{"compound": "FeMn₂Ti₂Sb", "space_group": "P3̄m1", "method": "r2SCAN meta-GGA", "highest magnetic moment on any atom [μ_B]": 3.02, "magnetic polarization J [T]": 0.70, "absolute spin polarisation at the Fermi level [%]": 2}
{"compound": "Cu₂BaO₃", "space_group": "P4₃2₁2", "method": "r²SCAN+U", "highest magnetic moment on any atom [μ_B]": 0.61, "magnetic polarization J [T]": 0.00, "energy by which FM order is favored over the best competing order [meV per magnetic atom]": -49}
{"compound": "HfCo6Pd8", "space_group": "P-3", "method": "r2SCAN meta-GGA", "remark": "the magnetic order is undecided", "highest magnetic moment on any atom [μ_B]": 2.02, "magnetic polarization J [T]": 0.66, "absolute spin polarisation at the Fermi level [%]": 50, "energy by which FM order is favored over the best competing order [meV per magnetic atom]": 1}
{"compound": "NbVTe4", "space_group": "P-3m1", "method": "r2SCAN meta-GGA", "remark": "the magnetic order is undecided", "highest magnetic moment on any atom [μ_B]": 1.62, "magnetic polarization J [T]": 0.12, "absolute spin polarisation at the Fermi level [%]": 34, "energy by which FM order is favored over the best competing order [meV per magnetic atom]": 8}
{"compound": "W₂S₅", "space_group": "Amm2", "method": "r²SCAN+rVV10", "remark": "the magnetic order is undecided", "highest magnetic moment on any atom [μ_B]": 0.46, "magnetic polarization J [T]": 0.00, "absolute spin polarisation at the Fermi level [%]": 66, "energy by which FM order is favored over the best competing order [meV per magnetic atom]": -3}
{"compound": "Mn₅Cr₂Ti₁₀C₂", "space_group": "I4/mmm", "method": "r2SCAN meta-GGA", "remark": "the magnetic order is undecided", "highest magnetic moment on any atom [μ_B]": 2.67, "magnetic polarization J [T]": 0.00, "absolute spin polarisation at the Fermi level [%]": 0.00, "energy by which FM order is favored over the best competing order [meV per magnetic atom]": -2}
{"compound": "Zn₂Mn₆CN", "space_group": "P4/mmm", "method": "r2SCAN meta-GGA", "remark": "the magnetic order is undecided", "highest magnetic moment on any atom [μ_B]": 3.29, "magnetic polarization J [T]": 0.54, "absolute spin polarisation at the Fermi level [%]": 16, "energy by which FM order is favored over the best competing order [meV per magnetic atom]": -18}
{"compound": "Sc₃GdO₆", "space_group": "R3̄m", "method": "r2SCAN meta-GGA", "highest magnetic moment on any atom [μ_B]": 6.85, "magnetic polarization J [T]": 0.00, "energy by which FM order is favored over the best competing order [meV per magnetic atom]": -5}
{"compound": "Fe₄Hf₄Ge₃Si₄", "space_group": "I4/mmm", "method": "r2SCAN meta-GGA", "highest magnetic moment on any atom [μ_B]": 1.87, "magnetic polarization J [T]": 0.00, "absolute spin polarisation at the Fermi level [%]": 0.00, "energy by which FM order is favored over the best competing order [meV per magnetic atom]": -48}
{"compound": "MnCs₄Cl₆", "space_group": "P4/mnc", "method": "r²SCAN+U+rVV10", "remark": "the magnetic order is undecided", "highest magnetic moment on any atom [μ_B]": 4.48, "magnetic polarization J [T]": 0.15, "energy by which FM order is favored over the best competing order [meV per magnetic atom]": 0.0}
{"compound": "Ga₄CrGe", "space_group": "C2/m", "method": "r2SCAN meta-GGA", "highest magnetic moment on any atom [μ_B]": 1.92, "energy by which FM order is favored over the best competing order [meV per magnetic atom]": -12}
{"compound": "RhAl₂O₅", "space_group": "C2/c", "method": "r2SCAN meta-GGA", "highest magnetic moment on any atom [μ_B]": 0.46, "magnetic polarization J [T]": 0.00, "energy by which FM order is favored over the best competing order [meV per magnetic atom]": -24}
{"compound": "MoMn₃O₆", "space_group": "R3", "method": "r2SCAN meta-GGA", "highest magnetic moment on any atom [μ_B]": 3.98, "magnetic polarization J [T]": 0.00, "energy by which FM order is favored over the best competing order [meV per magnetic atom]": -50}
{"compound": "NaMoRe2O6", "space_group": "P-1", "method": "r2SCAN meta-GGA", "highest magnetic moment on any atom [μ_B]": 0.64, "magnetic polarization J [T]": 0.00, "absolute spin polarisation at the Fermi level [%]": 0.00, "energy by which FM order is favored over the best competing order [meV per magnetic atom]": -67}
{"compound": "CuF₃", "space_group": "R3̄", "method": "r²SCAN+rVV10", "remark": "the magnetic order is undecided", "highest magnetic moment on any atom [μ_B]": 1.20, "magnetic polarization J [T]": 0.49, "energy by which FM order is favored over the best competing order [meV per magnetic atom]": -0.1}
{"compound": "AlHg₃CuO₅", "space_group": "P2₁", "method": "r2SCAN meta-GGA", "highest magnetic moment on any atom [μ_B]": 0.59, "magnetic polarization J [T]": 0.00, "energy by which FM order is favored over the best competing order [meV per magnetic atom]": -29}
{"compound": "PdMnGe₂", "space_group": "Cmc2₁", "method": "r2SCAN meta-GGA", "remark": "the magnetic order is undecided", "highest magnetic moment on any atom [μ_B]": 4.01, "magnetic polarization J [T]": 0.62, "absolute spin polarisation at the Fermi level [%]": 12, "energy by which FM order is favored over the best competing order [meV per magnetic atom]": 0.0}
{"compound": "ScCu₅O₄", "space_group": "Pc", "method": "r2SCAN meta-GGA", "highest magnetic moment on any atom [μ_B]": 0.57, "magnetic polarization J [T]": 0.00, "absolute spin polarisation at the Fermi level [%]": 0.00, "energy by which FM order is favored over the best competing order [meV per magnetic atom]": -55}
{"compound": "VMoSiO5", "space_group": "C2/c", "method": "r²SCAN+U", "highest magnetic moment on any atom [μ_B]": 1.73, "magnetic polarization J [T]": 0.00, "energy by which FM order is favored over the best competing order [meV per magnetic atom]": -170}
{"compound": "NiSi₂O₅", "space_group": "P1", "method": "r²SCAN+U", "highest magnetic moment on any atom [μ_B]": 1.67, "magnetic polarization J [T]": 0.00, "energy by which FM order is favored over the best competing order [meV per magnetic atom]": -55}
{"compound": "GaMnMg₂LaP₄", "space_group": "P2₁/m", "method": "r²SCAN+rVV10", "highest magnetic moment on any atom [μ_B]": 4.04, "magnetic polarization J [T]": 0.00, "energy by which FM order is favored over the best competing order [meV per magnetic atom]": -86}
{"compound": "Mn₃Si", "space_group": "Pm3̄m", "method": "r2SCAN meta-GGA", "highest magnetic moment on any atom [μ_B]": 3.36, "magnetic polarization J [T]": 0.37, "absolute spin polarisation at the Fermi level [%]": 4, "energy by which FM order is favored over the best competing order [meV per magnetic atom]": -119, "expt.": "Mn3Si (DO3, Fm-3m): ordered moment 1.72 μB (for Mn, B site)"}
{"compound": "Sc₂Mn₂S₅", "space_group": "R3m", "method": "r²SCAN+rVV10", "highest magnetic moment on any atom [μ_B]": 4.20, "magnetic polarization J [T]": 0.00, "energy by which FM order is favored over the best competing order [meV per magnetic atom]": -146}
{"compound": "Ca2PtRhF8", "space_group": "C2/m", "method": "HSE06 hybrid DFT", "highest magnetic moment on any atom [μ_B]": 0.45, "magnetic polarization J [T]": 0.00}